Compound & Case & Theory & Remark & Infrared intensity (per cell, field normal to the surface) [km/mol] \\
\hline
α-cristobalite SiO2(101) with 4.9 single silanols per nm² & band of the O-H stretch of hydrogen-bonded OH bonded to Si (the higher in wavenumber of 2 such; one mode per cell) at the reacting site after the step Mg-O-H* + Hf(NMe2)4 → Mg-O-Hf(NMe2)3* + HNMe2 (earlier: MgCp2 binds at O-H and loses Cp as CpH, then H2O replaces the grafted group's Cp with OH, releasing CpH), 1.6 nm² cell & r2SCAN+rVV10 & not checked against measurements; the product may have lower forms & 19 \\
otherwise H-passivated (110) surface of Si & band of the Ge-Si stretch of SiH bonded to two Cl and Ge (one mode per cell) at the reacting site after the step SiHCl3(g) → SiHCl2* + Cl* (at two bonded surface atoms (bare Ge and bare Ge)), A$_{cell}$ = 1.3 nm² & DFT-PBEsol & not checked against measurements; the product may have lower forms & 0.0 \\